Calculated properties

With r²SCAN, we obtain for Al1 Ba2 O5 Y1 (space group Imma, No. 74) (remark: doubtful) a hole mass (harmonic mean over directions) of 0.828 m_e. Calculations on Al2 Ga1 N6 Sc3 (space group P-3m1, No. 164) with r²SCAN yield a hole mass (harmonic mean over directions) of 0.659 m_e, a shear modulus (Hill average) of 144.8 GPa, a Young's modulus (Hill average) of 360.0 GPa, an elastic constant C11 of 469.2 GPa and an elastic constant C12 of 135.0 GPa. With BEEF-vdW, we obtain for O2 S3 Sb2 Sr2 (space group C2/m, No. 12) a hole mass (harmonic mean over directions) of 0.579 m_e, a shear modulus (Hill average) of 19.52 GPa, a Young's modulus (Hill average) of 50.88 GPa, a Poisson's ratio (Hill average) of 0.303 and a longitudinal speed of sound in a polycrystal of 3.952 km/s. With LDA, we obtain for LaGaSe2 (space group Pmc21) a hole mass (harmonic mean over directions) of 0.351 m_e. Calculations on AuCNS (space group R3m) with rev-vdW-DF2 yield a hole mass (harmonic mean over directions) of 0.555 m_e. With r²SCAN, we obtain for Ge1 Se5 Zn4 (space group I4, No. 79) (remark: doubtful) a hole mass (harmonic mean over directions) of 0.569 m_e. With HSE06, we obtain for Cd1 Li2 Se1 Si1 Te3 (space group Cm, No. 8) (remark: doubtful) a hole mass (harmonic mean over directions) of 0.756 m_e. Calculations on KAlSnO4 (space group I-4) with HSE06 (remark: doubtful) yield a hole mass (harmonic mean over directions) of 4.485 m_e. With PBEsol, we obtain for ordered MgSe0.5Te0.5 (space group P4/mmm, No. 123) (remark: doubtful) a hole mass (harmonic mean over directions) of 0.313 m_e. With PBEsol, we obtain for LiAg2In3O6 (space group C2/m) a hole mass (harmonic mean over directions) of 1.479 m_e, a shear modulus (Hill average) of 28.62 GPa, a Young's modulus (Hill average) of 79.26 GPa, a Poisson's ratio (Hill average) of 0.385 and a longitudinal speed of sound in a polycrystal of 4.891 km/s. Calculations on BeHg2Te3 (space group P3m1) with r2SCAN+rVV10 (remark: doubtful: the gap is so narrow that the bands may be inverted) yield a hole mass (harmonic mean over directions) of 0.071 m_e. With PBEsol, we obtain for Mg1 S2 Se2 Te2 Zn5 (space group P1, No. 1) (remark: doubtful) a hole mass (harmonic mean over directions) of 0.575 m_e.